Calculated properties

SrAgBiSe3(010) (P21/m), thickness t = 4.2 Å; DFT-LDA; ionization potential (IP): 5.35 eV
YAl3O6, slab cut parallel to the (100) plane, thickness t ≈ 10 Å (ordered-cell indices), In substitution at the outermost Al sites; DFT-LDA (remark: doubtful: the cells may differ in a second way, such as a distortion that only some of them made, so their differences needn't come from the stated change); ionization potential (IP): 5.28 eV